Computed values

B3 beryllium telluride, uniaxial strain ε = -2.25% along [110]; PET-OMat-S (machine-learned potential); atomic volume: 22.4 Å³ per atom
C2PTa3 in P63/mmc; hybrid DFT (HSE06); density of states N(E) averaged over approximately EF ± 0.4 eV: 0.267 states/eV per atom
BaSrPdGa in R3m; vdW-DF3-opt1; density of states N(E) averaged over approximately EF ± 0.2 eV: 1.005 states/eV per atom; mean magnitude of the group velocity on the Fermi surface: 3.117 10⁵ m/s
KAuS in Pnma; DFT (PBEsol); E_f: -0.74 eV per atom
Ir2Ni in P-3m1, -2% uniaxial strain along [11-20]; DFT (r2SCAN); average lateral strain: 0.510 %
Hf2NiV3 in R-3m; vdW-DF2; atomic volume: 16.5 Å³ per atom
IrRh2W in Cmcm; DFT (r2SCAN); density of states N(E) averaged over approximately EF ± 0.4 eV: 0.657 states/eV per atom; highest phonon frequency at q = 0 for the cell used in the calculation: 240.6 cm-1; mixing enthalpy with respect to P63/mmc WIr3 and P63/mmc WRh3: -7.354 meV/atom
Co2CuNb in Fm-3m, under biaxial strain of +0.75% in the (001) plane; hybrid DFT (HSE06); calculated VBM–CBM gap: 0.00 eV